Calculated properties

Crystal & Symmetry & System & Functional & Remark & Result \\
\hline
2H-MoTe2 & P63/mmc & interstitial Zn & r²SCAN+rVV10 with HSE06 band edges & a lower state may be missing & ZPL of the conduction-band-to-defect transition (initial charge state +2) 0.70 eV; d_FC (electron capture, initial charge state +2) 0.03 eV; emission bandwidth at 300 K for electron capture by a center of charge +2 0.09 eV \\
tetragonal magnesium fluoride & - & Li incorporated on the Mg sublattice (LiMg) & r²SCAN with HSE06 band edges + a polaron self-interaction correction & this method missed its lab check on levels & ZPL of the conduction-band-to-defect transition (initial charge state 0) 6.58 eV; d_FC (electron capture, initial charge state 0) 2.09 eV; average phonon energy ⟨ħω⟩ for electron trapping at a defect of charge 0 52 meV; Huang–Rhys factor (lower bound) for electron capture in the 0 charge state 40.2; classical nonradiative multiphonon (NMP) barrier for electron capture in charge state 0 2.42 eV; emission bandwidth at 300 K for electron capture by a center of charge 0 0.89 eV \\
hexagonal lanthanum oxide & - & W incorporated on the La sublattice (WLa) & DD-RSH-CAM & - & ZPL for capture of a valence-band hole (initial charge state +2) 3.94 eV; lattice reorganization energy λ (h⁺ capture, initial q = +2) 1.30 eV; ⟨ħω⟩ (h⁺ capture, initial q = +2) 69 meV; lower bound on the HR factor for hole capture at charge +2 18.7; classical nonradiative hole-trapping barrier (defect charge +2 before capture) 1.33 eV; PL band maximum ħω_max for radiative capture of a VBM hole in charge state +2 2.63 eV \\
beta-Si3N4 & P63/m & In on Si's site & DD-RSH-CAM & a lower state may be missing; this method missed its lab check on levels & ZPL of the conduction-band-to-defect transition (initial charge state 0) 5.53 eV; d_FC (electron capture, initial charge state 0) 0.97 eV; average phonon energy ⟨ħω⟩ for electron trapping at a defect of charge 0 87 meV; Huang–Rhys factor (lower bound) for electron capture in the 0 charge state 11.2; classical nonradiative multiphonon (NMP) barrier for electron capture in charge state 0 5.34 eV; emission peak energy for radiative electron capture in charge state 0 4.55 eV \\
ordered In₀.₁₂₅Al₀.₈₇₅N & Cm & Mo incorporated on the Al sublattice (MoAl), an ordered alloy, on the 4b site with 4 N neighbours at a mean 1.90 Å & r²SCAN with HSE06 band edges & - & ZPL of the conduction-band-to-defect transition (initial charge state +2) 2.76 eV; d_FC (electron capture, initial charge state +2) 0.63 eV; average phonon energy ⟨ħω⟩ for electron trapping at a defect of charge +2 89 meV; Huang–Rhys factor (lower bound) for electron capture in the +2 charge state 7.0; classical nonradiative multiphonon (NMP) barrier for electron capture in charge state +2 1.81 eV; emission bandwidth at 300 K for electron capture by a center of charge +2 0.57 eV \\
C-type yttrium oxide & - & Cl incorporated on the O sublattice (ClO) & DD-RSH-CAM & a lower state may be missing; this method missed its lab check on levels & ZPL for capture of a valence-band hole (initial charge state 0) 5.91 eV; lattice reorganization energy λ (h⁺ capture, initial q = 0) 1.18 eV; ⟨ħω⟩ (h⁺ capture, initial q = 0) 54 meV; lower bound on the HR factor for hole capture at charge 0 21.9; classical nonradiative hole-trapping barrier (defect charge 0 before capture) 4.74 eV; PL band maximum ħω_max for radiative capture of a VBM hole in charge state 0 4.73 eV \\
ordered Ga₀.₁₂₅Al₀.₈₇₅N & Cm & Ru incorporated on the Ga sublattice (RuGa), an ordered alloy & r²SCAN with HSE06 band edges & - & ZPL for capture of a valence-band hole (initial charge state 0) 2.91 eV; lattice reorganization energy λ (h⁺ capture, initial q = 0) 0.72 eV; ⟨ħω⟩ (h⁺ capture, initial q = 0) 78 meV; lower bound on the HR factor for hole capture at charge 0 9.3; classical nonradiative hole-trapping barrier (defect charge 0 before capture) 1.65 eV; emission bandwidth at 300 K for hole capture by a center of charge 0 0.59 eV \\
molybdenite (molybdenum disulfide) & P6₃/mmc & Sn incorporated on the Mo sublattice (SnMo) & DD-RSH-CAM & - & ZPL for capture of a valence-band hole (initial charge state -2) 0.95 eV; lattice reorganization energy λ (h⁺ capture, initial q = -2) 0.05 eV; PL band maximum ħω_max for radiative capture of a VBM hole in charge state -2 0.90 eV; emission bandwidth at 300 K for hole capture by a center of charge -2 0.12 eV \\
zinc-blende aluminum phosphide & F4̄3m & W incorporated on the Al sublattice (WAl) & r²SCAN with HSE06 band edges & - & ZPL for capture of a valence-band hole (initial charge state 0) 1.78 eV; lattice reorganization energy λ (h⁺ capture, initial q = 0) 0.21 eV; ⟨ħω⟩ (h⁺ capture, initial q = 0) 43 meV; lower bound on the HR factor for hole capture at charge 0 4.9; classical nonradiative hole-trapping barrier (defect charge 0 before capture) 2.94 eV; emission bandwidth at 300 K for hole capture by a center of charge 0 0.27 eV \\
2H-tungsten disulfide & P6₃/mmc & interstitial Fe (Feᵢ) & DD-RSH-CAM & a lower state may be missing; this method missed its lab check on levels & ZPL for capture of a valence-band hole (initial charge state +1) 1.15 eV \\
rutile (titanium dioxide) & - & C incorporated on the O sublattice (CO) & r²SCAN with HSE06 band edges & a charge may not be stable & ZPL for capture of a valence-band hole (initial charge state -2) 2.17 eV; lattice reorganization energy λ (h⁺ capture, initial q = -2) 0.70 eV; ⟨ħω⟩ (h⁺ capture, initial q = -2) 68 meV; lower bound on the HR factor for hole capture at charge -2 10.3; classical nonradiative hole-trapping barrier (defect charge -2 before capture) 0.77 eV; emission bandwidth at 300 K for hole capture by a center of charge -2 0.55 eV \\
alpha-gallium oxide & - & Au incorporated on the Ga sublattice (AuGa) & DD-RSH-CAM & - & ZPL of the conduction-band-to-defect transition (initial charge state +1) 3.04 eV; d_FC (electron capture, initial charge state +1) 1.52 eV; average phonon energy ⟨ħω⟩ for electron trapping at a defect of charge +1 79 meV; Huang–Rhys factor (lower bound) for electron capture in the +1 charge state 19.3; classical nonradiative multiphonon (NMP) barrier for electron capture in charge state +1 0.38 eV; emission peak energy for radiative electron capture in charge state +1 1.52 eV \\
rutile tin dioxide & P4₂/mnm & interstitial Ti (Tiᵢ) & DD-RSH-CAM & a lower state may be missing; this method missed its lab check on levels & ZPL for capture of a valence-band hole (initial charge state +3) 2.69 eV; lattice reorganization energy λ (h⁺ capture, initial q = +3) 1.27 eV; ⟨ħω⟩ (h⁺ capture, initial q = +3) 71 meV; lower bound on the HR factor for hole capture at charge +3 17.8; classical nonradiative hole-trapping barrier (defect charge +3 before capture) 0.40 eV; PL band maximum ħω_max for radiative capture of a VBM hole in charge state +3 1.42 eV \\
HfZrO4 & P-1 & Ta on Hf's site, an ordered alloy & DD-RSH-CAM & this method missed its lab check on levels & ZPL for capture of a valence-band hole (initial charge state 0) 5.21 eV; lattice reorganization energy λ (h⁺ capture, initial q = 0) 0.94 eV; ⟨ħω⟩ (h⁺ capture, initial q = 0) 82 meV; lower bound on the HR factor for hole capture at charge 0 11.5; classical nonradiative hole-trapping barrier (defect charge 0 before capture) 4.81 eV; PL band maximum ħω_max for radiative capture of a VBM hole in charge state 0 4.26 eV \\
ferroelectric lithium niobate & - & interstitial Cu (Cuᵢ) & DD-RSH-CAM & a lower state may be missing; a charge may not be stable; the guest may have taken a host atom's site; this method missed its lab check on levels & ZPL of the conduction-band-to-defect transition (initial charge state +3) 4.58 eV; d_FC (electron capture, initial charge state +3) 1.38 eV; average phonon energy ⟨ħω⟩ for electron trapping at a defect of charge +3 72 meV; Huang–Rhys factor (lower bound) for electron capture in the +3 charge state 19.1; classical nonradiative multiphonon (NMP) barrier for electron capture in charge state +3 1.84 eV; emission peak energy for radiative electron capture in charge state +3 3.19 eV \\
hawleyite (cadmium sulfide) & - & Zr incorporated on the Cd sublattice (ZrCd) & DD-RSH-CAM & - & ZPL for capture of a valence-band hole (initial charge state +1) 2.26 eV; lattice reorganization energy λ (h⁺ capture, initial q = +1) 0.47 eV; ⟨ħω⟩ (h⁺ capture, initial q = +1) 37 meV; lower bound on the HR factor for hole capture at charge +1 12.7; classical nonradiative hole-trapping barrier (defect charge +1 before capture) 1.72 eV; PL band maximum ħω_max for radiative capture of a VBM hole in charge state +1 1.79 eV \\